Calculations on Mg<sub>3</sub>Cd<sub>3</sub>Pt<sub>4</sub>Au<sub>2</sub> (No. 139) with r2SCAN+SOC yield a near-Fermi-level density of states (DOS, window half-width ≈ 0.4 eV) of 0.276 states/eV per atom. With vdW-DF2, we obtain for MnCr<sub>2</sub>Te<sub>4</sub> (No. 2) a near-Fermi-level density of states (DOS, window half-width ≈ 0.4 eV) of 0.633 states/eV per atom and a largest atomic spin magnetic moment of 3.560 Bohr magnetons. Calculations on theta-MnN (I4/mmm) (+1.5% uniaxial strain along [110]) with EV93 yield a near-Fermi-level density of states (DOS, window half-width ≈ 0.4 eV) of 0.357 states/eV per atom and a largest atomic spin magnetic moment of 3.389 Bohr magnetons. As measured, unstrained MnN (θ, tetragonally distorted rocksalt, I4/mmm) has an ordered moment of 3.3 μB (for Mn, 298 K, neutron powder diffraction). With PBEsol, we obtain for Co3Pt6Cu2Ni (C2/m) a near-Fermi-level density of states (DOS, window half-width ≈ 0.4 eV) of 1.060 states/eV per atom, a spin polarisation of the electronic states near the Fermi level of -48.26 %, an arithmetic mean of the Voigt and Reuss shear moduli of 106.6 GPa, a modulus of elasticity (Hill average) of 279.3 GPa, a highest Gamma-point phonon wavenumber of the calculated cell of 252.7 cm-1 and a largest atomic spin magnetic moment of 1.922 Bohr magnetons. With HSE06, we obtain for C14 Be<sub>2</sub>V a near-Fermi-level density of states (DOS, window half-width ≈ 0.4 eV) of 0.447 states/eV per atom. Calculations on BaAgGa<sub>3</sub> (No. 42) with HSE06 yield a near-Fermi-level density of states (DOS, window half-width ≈ 0.4 eV) of 0.362 states/eV per atom. With optB88-vdW, we obtain for 1T-NbS2 (P-3m1) a near-Fermi-level density of states (DOS, window half-width ≈ 0.4 eV) of 0.534 states/eV per atom. Calculations on In<sub>2</sub>Ga<sub>2</sub>PSbN<sub>2</sub> (No. 6) with r2SCAN yield a near-Fermi-level density of states (DOS, window half-width ≈ 0.4 eV) of 0.101 states/eV per atom and a highest Gamma-point phonon wavenumber of the calculated cell of 534.1 cm-1. With LDA, we obtain for RhIn<sub>2</sub> (No. 140) a near-Fermi-level density of states (DOS, window half-width ≈ 0.4 eV) of 0.507 states/eV per atom. With PBEsol, we obtain for MgAgAl (No. 74) a near-Fermi-level density of states (DOS, window half-width ≈ 0.4 eV) of 0.272 states/eV per atom and a highest Gamma-point phonon wavenumber of the calculated cell of 405.0 cm-1. Calculations on Ru3CdSiGe (I4/mmm, tetragonal) (fixed Ru3ZnSiGe cell) with BEEF-vdW yield a near-Fermi-level density of states (DOS, window half-width ≈ 0.4 eV) of 0.585 states/eV per atom. Calculations on FrRbS4 (C2/m) with HSE12s yield a near-Fermi-level density of states (DOS, window half-width ≈ 0.4 eV) of 0.309 states/eV per atom. Calculations on Mn<sub>3</sub>Pt (No. 99) with HSE06 (remark: not the ground state) yield a near-Fermi-level density of states (DOS, window half-width ≈ 0.4 eV) of 0.297 states/eV per atom and a largest atomic spin magnetic moment of 4.410 Bohr magnetons. In the lab, Mn3Pt (Cu3Au type, Pm-3m) shows an ordered moment of 3 μB (for Mn, 77 K, atomically ordered). With r2SCAN, we obtain for Sr<sub>2</sub>CaIn<sub>3</sub>Bi<sub>6</sub> (No. 12) (under +4.5% shear between [001] and [010]) a near-Fermi-level density of states (DOS, window half-width ≈ 0.4 eV) of 0.430 states/eV per atom, a strain-induced change in total energy of 2.261 meV atom⁻¹ and a τ of 0.524 GPa. With BEEF-vdW, we obtain for Ca<sub>3</sub>Ag<sub>2</sub>Zn (No. 10) a near-Fermi-level density of states (DOS, window half-width ≈ 0.4 eV) of 0.716 states/eV per atom. With optB86b-vdW, we obtain for ZrTiSi<sub>2</sub> (No. 38) a near-Fermi-level density of states (DOS, window half-width ≈ 0.4 eV) of 0.425 states/eV per atom. With r2SCAN+SOC, we obtain for Y<sub>3</sub>GeTe<sub>2</sub> (No. 12) a near-Fermi-level density of states (DOS, window half-width ≈ 0.4 eV) of 0.332 states/eV per atom. Calculations on Y<sub>3</sub>ZnHgIn (No. 139) with vdW-DF3-opt2 yield a near-Fermi-level density of states (DOS, window half-width ≈ 0.4 eV) of 0.818 states/eV per atom. Calculations on Ta<sub>3</sub>B<sub>4</sub> (No. 71) with HSE06 yield a near-Fermi-level density of states (DOS, window half-width ≈ 0.4 eV) of 0.230 states/eV per atom. With optB88-vdW, we obtain for BaMgN<sub>4</sub> (No. 5) a near-Fermi-level density of states (DOS, window half-width ≈ 0.4 eV) of 0.550 states/eV per atom. With r2SCAN+SOC, we obtain for PtAl5 (I4/mcm) a near-Fermi-level density of states (DOS, window half-width ≈ 0.4 eV) of 0.226 states/eV per atom. With AM05, we obtain for PdAu (No. 8) a near-Fermi-level density of states (DOS, window half-width ≈ 0.4 eV) of 0.970 states/eV per atom. With HSE06, we obtain for CdHgSe<sub>2</sub> (No. 123) a near-Fermi-level density of states (DOS, window half-width ≈ 0.4 eV) of 0.237 states/eV per atom and a highest Gamma-point phonon wavenumber of the calculated cell of 154.1 cm-1. Calculations on Cs<sub>2</sub>HgBr (No. 63) with HSE06 yield a near-Fermi-level density of states (DOS, window half-width ≈ 0.4 eV) of 0.399 states/eV per atom.